DFT results

When the Mn-Co-Pb compound MnCo2Pb [#225] is calculated with DFT-PBEsol, the density of states within about 0.4 eV of the Fermi energy is 0.530 states/eV per atom, the spin polarization ratio near the Fermi energy is 28.83 %, the largest atomic spin magnetic moment is 3.227 μB, the MAE (positive for easy axis) is 0.000 meV atom⁻¹, the magnetocrystalline anisotropy constant K (K > 0 for an easy axis) is 0.000 MJ/m³ and the orbital moment of the most magnetic element is 0.024 μB.

When a C-for-N substitution (C_N) in vanadium gallium nitride V3Ga2N [#213] (1 in every 4 substituted) is calculated with r2SCAN+SOC, the density of states within about 0.4 eV of the Fermi energy is 0.554 states/eV per atom.

When Ca2Rh3Pt [R-3m] is calculated with DFT (r2SCAN), the density of states within about 0.4 eV of the Fermi energy is 0.764 states/eV per atom.

We ran HISS on the Ca-Y-Cu compound CaY2Cu [#123] and found that its density of states within about 0.4 eV of the Fermi energy is 0.674 states/eV per atom.

When CaZnIn5 [P4/mmm] is calculated with hybrid DFT (HSE06), the density of states within about 0.4 eV of the Fermi energy is 0.369 states/eV per atom.

We ran TM on a Pd-for-Sb substitution (Pd_Sb) in famatinite-type Cu3SbSe4 (1 in every 4 substituted) and found that its density of states within about 0.4 eV of the Fermi energy is 0.439 states/eV per atom.

When the Fe-Pt-Ni compound FePt4Ni3 [#99] is calculated with vdW-DF2, the density of states within about 0.4 eV of the Fermi energy is 1.196 states/eV per atom, the spin polarization ratio near the Fermi energy is -37.90 % and the largest atomic spin magnetic moment is 3.016 μB.

When the Y-Sn compound Y3Sn4 [#63] is calculated with DFT (r2SCAN), the density of states within about 0.4 eV of the Fermi energy is 0.359 states/eV per atom.

We ran AM05 on an As-for-Ge substitution (As_Ge) (next to 6 Os and 3 Sc) in scandium osmium germanide ScOsGe [#189] (1 in every 9 substituted) and found that its density of states within about 0.4 eV of the Fermi energy is 0.348 states/eV per atom.

When the Cu-Sn compound Cu2Sn [#129] is calculated with hybrid DFT (HSE06) (remark: doubtful), the density of states within about 0.4 eV of the Fermi energy is 0.260 states/eV per atom.

When the V-Mo compound VMo2 [#139] is calculated with DFT (r2SCAN), the density of states within about 0.4 eV of the Fermi energy is 0.547 states/eV per atom.

When NbW3S3Se5 [#8] is calculated with rVV10, the density of states within about 0.4 eV of the Fermi energy is 0.332 states/eV per atom.

When Ir is calculated with TPSS, the density of states within about 0.4 eV of the Fermi energy is 0.925 states/eV per atom.

When a neutral Mn-on-Ge antisite in Mn6BGe2 [P31m] (27-atom cell) is calculated with r2SCAN+rVV10, the density of states within about 0.4 eV of the Fermi energy is 0.564 states/eV per atom, the spin polarization ratio near the Fermi energy is -25.84 %, the total magnetic moment per cell is 60.34 μB and the largest atomic spin magnetic moment is 3.735 μB.

We ran HISS on a P-for-C substitution (P_C) (site 3 of 3) in titanium vanadium aluminum carbide Ti3VAl2C2 [#164] (8.33% P-doped) and found that its density of states within about 0.4 eV of the Fermi energy is 0.307 states/eV per atom.

When a neutral Ta-on-Nb antisite in TaNb2WS8 [Imm2] (24-atom cell) is calculated with rVV10 (remark: doubtful: the cells may differ in a second way, such as a distortion that only some of them made, so their differences needn't come from the stated change), the density of states within about 0.4 eV of the Fermi energy is 0.568 states/eV per atom.

We ran DFT-PBEsol on a neutral vanadium-on-Zr antisite (site 2 of 2) in hafnium zirconium vanadium nitride Hf3Zr4VN8 [#166] (periodic cell with 32 atoms) and found that its density of states within about 0.4 eV of the Fermi energy is 0.363 states/eV per atom, its spin polarization ratio near the Fermi energy is 12.50 %, its total magnetic moment per cell is 4.945 μB and its largest atomic spin magnetic moment is 1.537 μB.

When a Sb-for-Ta substitution (Sb_Ta) in TaWS3Se [#8] (16.7% Sb-doped) is calculated with HSE06+D3(BJ), the density of states within about 0.4 eV of the Fermi energy is 0.193 states/eV per atom.

When MgHf2In3 [Cmmm] is calculated with r2SCAN+SOC, the density of states within about 0.4 eV of the Fermi energy is 0.350 states/eV per atom.

We ran DFT-PBEsol on BaSrPt8B2 [P6/mmm] and found that its density of states within about 0.4 eV of the Fermi energy is 0.511 states/eV per atom.

When Cd substituting for Ga in Li8Rh4AlGa3 [P-43m] (1 in 6) is calculated with MS-PBEl, the density of states within about 0.4 eV of the Fermi energy is 0.320 states/eV per atom.

We ran r2SCAN+rVV10 on Al substituting for Ti in C15 TiCo2 [Fd-3m] (1 in 8) and found that its density of states within about 0.4 eV of the Fermi energy is 1.318 states/eV per atom.

We ran HSEsol on Si5C7 [Pmm2] and found that its density of states within about 0.4 eV of the Fermi energy is 0.097 states/eV per atom.

We ran DFT (r2SCAN) on Ta substituting for Mo (next to 2 Mo, 8 Pt and 2 W) in WMoPt2 [Pm] (1 in 8) and found that its density of states within about 0.4 eV of the Fermi energy is 0.738 states/eV per atom.

When a neutral H interstitial in NbVCu2Ge4 [P4mm] (32-atom cell) is calculated with DFT (LDA), the density of states within about 0.4 eV of the Fermi energy is 0.360 states/eV per atom.

We ran DFT (r2SCAN) on a neutral Ag-on-Zn antisite (Ag_Zn) in Mg-Ag-Zn-Ga compound MgAg3ZnGa [#11] (periodic cell with 36 atoms) and found that its density of states within about 0.4 eV of the Fermi energy is 0.249 states/eV per atom.

We ran r2SCAN+SOC on a Si-for-O substitution (Si_O) (next to 1 Al and 2 W) in tungsten aluminum oxide WAlO4 [#65] (25% Si-doped) and found that its density of states within about 0.4 eV of the Fermi energy is 0.287 states/eV per atom.

When Zr3IrRhAuZn3 [#143] is calculated with rVV10, the density of states within about 0.4 eV of the Fermi energy is 0.615 states/eV per atom.

When a Ge-for-Al substitution (Ge_Al) in Ta-Al compound TaAl [#141] (1 in every 18 substituted) is calculated with rMS-RPBEl, the density of states within about 0.4 eV of the Fermi energy is 0.583 states/eV per atom.

We ran hybrid DFT (HSE06) on neutral interstitial N (N_i) in hafnium tantalum niobium nitride HfTa2Nb3N6 [#187] (periodic cell with 48 atoms) and found that its density of states within about 0.4 eV of the Fermi energy is 0.158 states/eV per atom.

When a neutral Mg-on-Ni antisite (Mg_Ni) in Mg-Ni compound MgNi [#194] (periodic cell with 36 atoms) is calculated with HISS, the density of states within about 0.4 eV of the Fermi energy is 0.383 states/eV per atom.

We ran r2SCAN+SOC on an Ag-for-In substitution (Ag_In) (8-fold site) in La-Y-In compound La3YIn4 [#123] (1 in every 16 substituted) and found that its density of states within about 0.4 eV of the Fermi energy is 0.659 states/eV per atom.